DFT results

With r2SCAN, we obtain for cadmium telluride (CdTe) in F-43m (under hydrostatic tension) (remark: past the first instability in r2SCAN) a min. Cd-Te distance at max. stress (neighbors defined at zero strain) of 3.24 angstrom and a length of the longest original Cd–Te bond at the stress maximum of 3.24 angstrom.